Calculated properties

r2SCAN+rVV10 gives wurtzite AlN with 41.7% Sc on the cation sublattice (stress-free, one quasi-random Al28Sc20N48 cell, single domain) (remark: uncertain, as one strain is very soft) a piezoelectric constant d31 of -14.4 pm/V and a piezoelectric constant d15 of -2.0 pm/V.

PBEsol gives FE-phase ZrO2 (Pca21) with [Y] = 12.5% of cation sites, compensating [V_O] = 3.12% of O sites and the dopants filling consecutive cation c-planes one by one (stress-free, Zr28Y4O62 cell, single domain, axis 1 the long one and 3 along the polarization as counted from fluorite) (remark: not checked against measurements; the polar phase is strongly distorted) a piezoelectric constant d31 of 6.6 pm/V, a piezoelectric constant d32 of -5.6 pm/V, a piezoelectric constant d15 of 3.7 pm/V and a piezoelectric constant d24 of 17.3 pm/V.

r2SCAN+rVV10 gives polar orthorhombic (Pca21) ZrO2 with Gd on 6.25% of the cation sites, Si on 3.12% of the cation sites and compensating vacancies on 1.56% of the O sites (stress-free, one quasi-random Zr29Gd2SiO63 cell, single domain, axis 1 the long one and 3 along the polarization as counted from fluorite) (remark: not checked against measurements) a piezoelectric constant d31 of 0.9 pm/V, a piezoelectric constant d32 of -3.3 pm/V, a piezoelectric constant d15 of 3.7 pm/V and a piezoelectric constant d24 of 14.7 pm/V.

PBEsol gives polar o-HfO2 with 18.8% of the cations replaced by Ti (stress-free, one quasi-random Hf26Ti6O64 cell, single domain, axis 1 the long one and 3 along the polarization as counted from fluorite) (remark: not checked against measurements; uncertain, as one strain is very soft) a piezoelectric constant d31 of -11.1 pm/V, a piezoelectric constant d32 of -2.7 pm/V, a piezoelectric constant d15 of -11.7 pm/V and a piezoelectric constant d24 of 9.1 pm/V.

LDA gives polar orthorhombic (space group No. 29) HfO2 co-substituted with La (12.5% of cation sites) and Ti (6.25% of cation sites) plus compensating O-site vacancies (3.12% of O sites) (stress-free, one quasi-random Hf26La4Ti2O62 cell, single domain, axis 1 the long one and 3 along the polarization as counted from fluorite) (remark: not checked against measurements; the polar phase is strongly distorted; uncertain, as one strain is very soft) a piezoelectric constant d31 of 5.1 pm/V, a piezoelectric constant d32 of -5.6 pm/V, a piezoelectric constant d15 of 3.7 pm/V and a piezoelectric constant d24 of 8.6 pm/V.

LDA gives ytterbium-doped ZrO2 in the polar Pca2_1 phase, Yb on 18.8% of cation sites with compensating V_O on 4.69% of O sites (stress-free, one quasi-random Zr26Yb6O61 cell, single domain, axis 1 the long one and 3 along the polarization as counted from fluorite) (remark: not checked against measurements; the polar phase is strongly distorted) a piezoelectric constant d31 of 4.4 pm/V, a piezoelectric constant d32 of -2.4 pm/V, a piezoelectric constant d15 of 4.8 pm/V and a piezoelectric constant d24 of 9.1 pm/V.

r2SCAN+rVV10 gives wurtzite GaN with Sb on 25% of the cation sites (stress-free, one quasi-random Ga36Sb12N48 cell, single domain) (remark: this method missed its lab check) a piezoelectric constant d31 of 1.9 pm/V and a piezoelectric constant d15 of -4.7 pm/V.

PBEsol predicts that wurtzite-type ZnO containing Sc at 4.17% of cation sites and charge-balancing cation vacancies at 2.08% of cation sites (stress-free, one quasi-random Zn45Sc2O48 cell, single domain) (remark: the same calculation in r2SCAN+rVV10 missed its lab check) has a piezoelectric constant d31 of -8.7 pm/V and a piezoelectric constant d15 of -13.3 pm/V.

LDA gives wurtzite AlN co-doped with Be (12.5% of cation sites) and Zr (12.5% of cation sites) (stress-free, one quasi-random Al36Be6Zr6N48 cell, single domain) (remark: the same calculation in r2SCAN+rVV10 missed its lab check; linear only in small strains) a piezoelectric constant d31 of -5.5 pm/V and a piezoelectric constant d15 of -2.7 pm/V.

PBEsol predicts that wurtzite Al0.67Sc0.33N co-doped with Ca (8.33% of cation sites) and Hf (8.33% of cation sites) (stress-free, one quasi-random Al24Sc16Hf4Ca4N48 cell, single domain) (remark: the same calculation in r2SCAN+rVV10 missed its lab check; uncertain, as one strain is very soft) has a piezoelectric constant d31 of -44.0 pm/V and a piezoelectric constant d15 of -1.8 pm/V.

r²SCAN predicts that lutetium-doped Hf0.5Zr0.5O2 in the polar Pca2_1 phase, Lu on 12.5% of cation sites with compensating V_O on 3.12% of O sites (stress-free, one quasi-random Hf14Zr14Lu4O62 cell, single domain, axis 1 the long one and 3 along the polarization as counted from fluorite) (remark: not checked against measurements) has a piezoelectric constant d31 of 1.4 pm/V, a piezoelectric constant d32 of -3.2 pm/V, a piezoelectric constant d15 of 2.9 pm/V and a piezoelectric constant d24 of 9.9 pm/V.

PBEsol gives wurtzite ZnO with 25% Be on the cation sublattice (stress-free, one quasi-random Zn36Be12O48 cell, single domain) (remark: the same calculation in r2SCAN+rVV10 missed its lab check) a piezoelectric constant d31 of -4.0 pm/V and a piezoelectric constant d15 of -8.5 pm/V.

PBEsol predicts that La,Ta-codoped polar orthorhombic ZrO2 (Pca2₁) with 12.5% La and 12.5% Ta on the cation sites (stress-free, one quasi-random Zr24La4Ta4O64 cell, single domain, axis 1 the long one and 3 along the polarization as counted from fluorite) (remark: not checked against measurements; the polar phase is strongly distorted; uncertain, as one strain is very soft) has a piezoelectric constant d31 of -12.2 pm/V, a piezoelectric constant d32 of -0.7 pm/V, a piezoelectric constant d15 of -41.3 pm/V and a piezoelectric constant d24 of 7.8 pm/V.

r²SCAN gives thulium-doped ZrO2 in the polar Pca2_1 phase, Tm on 12.5% of cation sites with compensating V_O on 3.12% of O sites (stress-free, one quasi-random Zr28Tm4O62 cell, single domain, axis 1 the long one and 3 along the polarization as counted from fluorite) (remark: not checked against measurements; the polar phase is strongly distorted) a piezoelectric constant d31 of 0.7 pm/V, a piezoelectric constant d32 of -1.9 pm/V, a piezoelectric constant d15 of 5.3 pm/V and a piezoelectric constant d24 of 20.3 pm/V.

r²SCAN predicts that antimony-doped Hf0.5Zr0.5O2 in the polar Pca2_1 phase, Sb on 12.5% of cation sites with compensating V_O on 3.12% of O sites (stress-free, one quasi-random Hf14Zr14Sb4O62 cell, single domain, axis 1 the long one and 3 along the polarization as counted from fluorite) (remark: not checked against measurements; uncertain, as one strain is very soft) has a piezoelectric constant d31 of -7.4 pm/V, a piezoelectric constant d32 of -7.0 pm/V, a piezoelectric constant d15 of -39.1 pm/V and a piezoelectric constant d24 of 11.1 pm/V.

HSE06 gives polar orthorhombic (space group No. 29) ZrO2 co-substituted with Y (6.25% of cation sites) and Ga (6.25% of cation sites) plus compensating O-site vacancies (3.12% of O sites) (stress-free, one quasi-random Zr28Y2Ga2O62 cell, single domain, axis 1 the long one and 3 along the polarization as counted from fluorite) (remark: not checked against measurements; the polar phase is strongly distorted) a piezoelectric constant d31 of -0.1 pm/V, a piezoelectric constant d32 of -2.6 pm/V, a piezoelectric constant d15 of -1.2 pm/V and a piezoelectric constant d24 of 10.8 pm/V.

r2SCAN+rVV10 gives polar orthorhombic (Pca21) Hf0.5Zr0.5O2 with Si on 6.25% of the cation sites and uncompensated vacancies on 3.12% of the O sites (stress-free, one quasi-random Hf15Zr15Si2O62 cell, single domain, axis 1 the long one and 3 along the polarization as counted from fluorite) (remark: not checked against measurements; the polar phase is strongly distorted; uncertain, as one strain is very soft) a piezoelectric constant d31 of -3.6 pm/V, a piezoelectric constant d32 of -1.0 pm/V, a piezoelectric constant d15 of -4.5 pm/V and a piezoelectric constant d24 of 9.3 pm/V.

r2SCAN+rVV10 gives wurtzite Al0.67Sc0.33N with Zn on 8.33% of the cation sites and Ti on 8.33% of the cation sites (stress-free, one quasi-random Al24Sc16Ti4Zn4N48 cell, single domain) (remark: this method missed its lab check; uncertain, as one strain is very soft) a piezoelectric constant d31 of -14.2 pm/V and a piezoelectric constant d15 of -2.1 pm/V.

HSE06 gives polar o-Hf0.5Zr0.5O2 with 12.5% of the cations replaced by Ti (stress-free, one quasi-random Hf14Zr14Ti4O64 cell, single domain, axis 1 the long one and 3 along the polarization as counted from fluorite) (remark: not checked against measurements; uncertain, as one strain is very soft) a piezoelectric constant d31 of -37.3 pm/V, a piezoelectric constant d32 of -3.9 pm/V, a piezoelectric constant d15 of -17.9 pm/V and a piezoelectric constant d24 of 3.3 pm/V.

LDA gives wurtzite ZnO with Be on 50% of the cation sites (stress-free, one quasi-random Zn24Be24O48 cell, single domain) (remark: the same calculation in r2SCAN+rVV10 missed its lab check) a piezoelectric constant d31 of -2.6 pm/V and a piezoelectric constant d15 of -5.0 pm/V.

HSE06 predicts that erbium-doped HfO2 in the polar Pca2_1 phase, Er on 18.8% of cation sites with compensating V_O on 4.69% of O sites (stress-free, one quasi-random Hf26Er6O61 cell, single domain, axis 1 the long one and 3 along the polarization as counted from fluorite) (remark: not checked against measurements; the polar phase is strongly distorted) has a piezoelectric constant d31 of 1.3 pm/V, a piezoelectric constant d32 of -0.5 pm/V, a piezoelectric constant d15 of 4.4 pm/V and a piezoelectric constant d24 of 8.5 pm/V.